At the r2SCAN+rVV10 shifted to the HSE06 gap level, C17H12F4O (P-1) shows a n(589 nm) at 45° from the a axis of 1.51, a refractive index at 589 nm for light polarized in a second direction, also 45° from a of 1.82 and a principal refractive index at 589 nm (axis inclined 37° to c) of 2.39.
According to r2SCAN+U shifted to the HSE06 gap, CaMnB<sub>2</sub>O<sub>5</sub> (P2<sub>1</sub>/c) has a refractive index n<sub>b</sub> at 589 nm of 1.72, a principal refractive index at 589 nm (axis inclined 33° to c) of 1.74 and a n(589 nm) at 45° from the a axis of 1.75.
At the r2SCAN+rVV10 shifted to the HSE06 gap level, NaLiPbBr<sub>4</sub> (Imma) shows an index of refraction for a-polarized light (589 nm) of 1.99, a refractive index n<sub>b</sub> at 589 nm of 2.00 and a n<sub>c</sub>(589 nm) of 2.02.
At the r2SCAN+rVV10 shifted to the HSE06 gap level, Rb<sub>4</sub>SiS<sub>4</sub> (P4<sub>2</sub>/nmc) shows a real part of the refractive index at 589 nm with the electric field perpendicular to c of 1.91 and a n<sub>c</sub>(589 nm) of 1.90.
Measurements on La2S3 (phase not stated) find a refractive index of 2.85 (at 589 nm). Measurements on La2S3 (γ, Th3P4-defect structure, I-43d) find a refractive index of 2.8 (at 550 nm). At the r2SCAN+rVV10 shifted to the HSE06 gap level, La2S3 (R-3c) shows a real part of the refractive index at 589 nm with the electric field perpendicular to c of 2.47 and a n<sub>c</sub>(589 nm) of 2.42.
According to r2SCAN shifted to the HSE06 gap, RaSr<sub>3</sub>Ti<sub>4</sub>O<sub>12</sub> (P4/mmm) has a real part of the refractive index at 589 nm with the electric field perpendicular to c of 2.35 and a n<sub>c</sub>(589 nm) of 2.36.
At the r2SCAN+rVV10 shifted to the HSE06 gap level, CeAuBr<sub>6</sub> (C2/m) shows a principal refractive index at 589 nm (axis inclined 28° to c) of 1.99, a refractive index n<sub>b</sub> at 589 nm of 2.36 and a n(589 nm) at 38° from the a axis of 2.48.
According to r2SCAN+rVV10 shifted to the HSE06 gap, C<sub>11</sub>H<sub>13</sub>Cl<sub>2</sub>N<sub>3</sub>OPt (P-1) has a n(589 nm) at 41° from the b axis of 1.61, a n(589 nm) at 42° from the a axis of 1.99 and a principal refractive index at 589 nm (axis inclined 38° to c) of 2.09.